First-principles data

Crystal; Symmetry; System; Functional; Remark; Result
pristine AlN(10-10); -; "surface N atom (bonded to 3 Al, and to Ti of the adsorbate; level with the adsorbate-free surface's top heavy atom; one of 2 alike) beside intact adsorbed TiCl4, adsorption density 1.08 nm⁻²"; r2SCAN+rVV10; partly dissociated, with a bond stretched by over 18%; "d_min(N–Al) 1.88 Å; longest N–Al bond length 1.97 Å; r(N_surf–Ti_ads) 1.94 Å"
Si2N2O on Si(001); -; "N atom (bonded to 3 Si at 1.67 to 1.80 Å; 4.6 Å into the amorphous Si2N2O from the interface) in a stack"; HSE; one small model of the interface; IAO-derived net atomic charge q(N) in the ground state -1.12 e
amorphous SiO2 surface bearing 4.1 OH groups per nm²; -; "reaction Mo(CO)6 → Mo(CO)5* + CO at a full inhibitor layer of pivalic acid (bound by tBuCOOH + OH* → C5H9O2* + H2O; 2.8 per nm²), less one molecule per cell,, supercell area 1.45 nm², p_gas = 10 Pa"; transition-state theory on rev-vdW-DF2//r2SCAN+rVV10; "not checked against measurements; one patch of a glass that a learned potential made; the slab has a lower form; with estimated vibrations"; "base-10 logarithm of the per-site net rate in s⁻¹ at 150 °C, assuming no competing reactions -10.5; base-10 logarithm of the per-site net rate in s⁻¹ at 250 °C, assuming no competing reactions -8.4; base-10 logarithm of the per-site net rate in s⁻¹ at 350 °C, assuming no competing reactions -7.0"
gas-phase reaction InMe2(OiPr) → InMe2(OH) + propene; -; -; transition-state theory on PBE0-D3(BJ); not checked against measurements; "base-10 logarithm of the high-pressure limiting rate constant (in s⁻¹) at 200 °C -13.5; base-10 logarithm of the high-pressure limiting rate constant (in s⁻¹) at 300 °C -8.7; base-10 logarithm of the high-pressure limiting rate constant (in s⁻¹) at 400 °C -5.3"
a-InGaZnO4; -; "H atom (of a hydroxyl; nearest O at 0.981 and 1.92 Å; its O has In at 2.19 Å (which has 6 O), In at 2.27 Å (5 O)) at interstitial H (charge -1; as a hydroxyl; nearest metals Ga at 2.4 Å, In at 2.5 Å, In at 2.7 Å, In at 2.9 Å and In at 3.1 Å)"; HSE06 on r2SCAN geometries; "such values missed their lab check, which had only other elements; a learned potential made the glass; metals trap two of the electrons, and in HSE06 such forms are almost never as stable as charge +1; includes a lasting rearrangement of the glass"; "²H quadrupole coupling constant C_Q 0.248 MHz; EFG asymmetry parameter η 0.05"
fluorine migration along a Σ5 [001](310) symmetric tilt grain boundary of bcc-Mo; -; -; GGA-PBEsol; the same calculation in r2SCAN missed its lab check; "Em of interstitial F along [001] 0.76 eV; Em of interstitial F along [1-30] 0.76 eV"
rutile TiO2; -; H-H pair (H_i–H_i), charge 0, spin 1, about C1 symmetry, nucleus: Ti with 6 O at 1.99 to 2.04 Å, 5.46 Å from the atom with the most spin; DD-PBE0 on HSE06 geometries; "hardly checked against measurements for such a metal; the orbital term is left out, and may be large"; axial component of the ⁴⁷Ti hyperfine tensor, (A∥ − a_iso)/2 5.20 MHz
a free-standing (112) film of 8 cation layers cut from tetragonal (P42/nmc) HfO2; -; indexed on a 3.6 × 3.6 × 5.2 Å cell, with 1 × (O replaced by 2 F) on each face per 36 Å² cell; r2SCAN+rVV10; "not checked against measurements; it may have no barrier to the lower form; only metastable"; "longitudinal surface stress along the 5.04 Å edge of the surface cell (negative if compressive) -2.28 N/m; surface stress in the in-plane direction orthogonal to the 5.04 Å edge of the surface cell (positive values tensile) 3.69 N/m; absolute off-diagonal component of the surface stress tensor, with one axis along the 5.04 Å cell edge 1.03 N/m"
amorphous GeS2; -; one Ar atom, at one cell's lowest site, centred 3.25 Å from the nearest atom of the undisturbed glass, closest contact Ar to Ge 3.40 Å; r2SCAN+rVV10; "not checked against measurements; a learned potential made the glass"; "solution energy (relative to the free gas, negative if bound) -0.18 eV; zero-point correction to the dissolution energy 0.01 eV"
SrTiO3 perovskite; -; (110) film clamped to the lattice of CaRuO3, space group Imm2, pseudocubic axes a ≤ b; r2SCAN+rVV10; "not checked against measurements; functionals disagree on whether it's polar; the cell is polar, so this may be a frozen ferroelectric's response; omits the quantum motion that keeps real SrTiO3 non-polar"; ionic contribution to the polarization based on formal charges 3.2 μC/cm2
W at the coincidence interface of Mo(110) with N-terminated TiN(111); -; one solute atom per 0.98 nm², matched at 14:13 surface cells, rotated by 0.8°, TiN strained by 0.2% and -2.7%; RPBE; "the same calculation in r2SCAN missed its lab check; an idealized interface, with no sites tried inside the TiN; the fracture surfaces are metastable"; Rice-Wang change in cleavage work per impurity atom (negative when embrittling), impurity left on the Mo side of the cleaved interface 0.00 eV
Σ73 (981)[-111] symmetric tilt grain boundary in fcc Ir; -; -; PBEsol+SOC + Landauer transport; "the same calculation in r2SCAN missed its lab check; a lower structure may exist"; "RA 0.422 fΩ m²; average electron reflection coefficient 44.8 %; specific Landauer conductance (per unit area) 1.062 ×10¹⁵ S/m²"
ZrN; Fm-3m; Si diffusion via vacancies, N-site substitutional–vacancy pair, vacancy also on the N site; PBEsol on r2SCAN geometries; the same calculation in r2SCAN missed its lab check; activation energy of diffusion at a fixed vacancy concentration 3.27 eV
reaction AlCpCl* → Al(Cp)* + Cl* on Al/Rh-terminated RhAl(110); -; -; r2SCAN+rVV10//rev-vdW-DF2; this method puts whole depositions too far uphill; energy change of the surface reaction, each species adsorbed on its own 0.19 eV
Al(C2H5)Cl2* → Al(C2H5)Cl* + Cl* on the Al-terminated Al3Ta(110) surface; -; -; harmonic transition-state theory on RPBE//rev-vdW-DF2; -; "base-10 logarithm of the forward reaction rate constant in s⁻¹ at 200 °C 9.2; base-10 logarithm of the forward reaction rate constant in s⁻¹ at 300 °C 9.9; base-10 logarithm of the forward reaction rate constant in s⁻¹ at 400 °C 10.4; log10 of the reverse reaction rate per site in s⁻¹ at unit coverages and 300 °C 12.3; log₁₀ of the surface reaction probability per collision from the gas phase at 300 °C 0.0"
single Mo atom on a pristine 2D GaSe sheet, one monolayer thick and freestanding; -; -; RPBE on r2SCAN+rVV10 geometries; "not checked against measurements; the top is a crossing of two electronic states; a trap on the path costs more to leave; assumes that the spin changes freely"; energy barrier for passing through the monolayer from the landing site 0.36 eV